Formula	Symmetry	Case	Theory	Result
ordered Mg0.5Zn0.5O	R3m, no. 160	(10-10) in-plane biaxial strain of +1.2%	MS-B86bl	strain-induced change in total energy 2.318 meV/atom; average in-plane stress (tensile positive) 2.243 GPa
Cu2AlBSe4	I-4, no. 82	uniaxially strained by +3% along [001], zero transverse strain	r2SCAN meta-GGA	strain-induced change in total energy 6.382 meV/atom; uniaxial normal stress (compression negative) 3.494 GPa
half-Heusler ZrPdSn	-	+2% biaxial (111) strain at constant perpendicular cell length	DFT (PBEsol)	strain-induced change in total energy 14.79 meV/atom; average in-plane stress (tensile positive) 5.620 GPa
GaAl2P3	P3m1, no. 156	uniaxial strain ε = +2% along [0001]	GFN1-xTB (tight binding)	strain-induced change in total energy 3.040 meV/atom; uniaxial normal stress (compression negative) 2.300 GPa